* Cu3KSe2 in P-3m1: r2SCAN+rVV10 ΔEf -0.46 eV/atom
* TiCuSn in P63mc, element: Cu: r2SCAN+rVV10 electric field gradient Vzz at the Cu site -0.57 10²¹ V/m², Cu quadrupolar asymmetry parameter ηQ 0.00, ⁶³Cu quadrupole coupling constant 3.02 MHz, nuclear quadrupole resonance (NQR) frequency of copper-63 1.51 MHz
* BaCaSnS4 in I-4: r²SCAN lightest principal electron mass 1.93 mₑ, effective electron mass mn* in the direction of largest mass 2.82 mₑ, m*_DOS,e 2.73 mₑ, energy of the next band above the CBM at the same k-point, relative to the CBM 1.50 eV, minimum CB to CB+1 separation ΔE_min around the CBM 0.60 eV, hole effective mass in the lightest direction 0.64 mₑ
* gamma′-GaSe: r2SCAN+rVV10 m*_DOS,e 0.15 mₑ, lightest principal electron mass 0.15 mₑ, effective electron mass mn* in the direction of largest mass 0.17 mₑ, energy of the next band above the CBM at the same k-point, relative to the CBM 1.29 eV, density of states effective mass of holes mdh 0.68 mₑ, hole effective mass in the lightest direction 0.14 mₑ; vs experiment: GaSe (phase not stated): electron mass = 0.3 m_e (along c, direct-gap conduction band minimum), hole mass = 0.5 m_e (density-of-states, approximate value, p-type, Hall constant)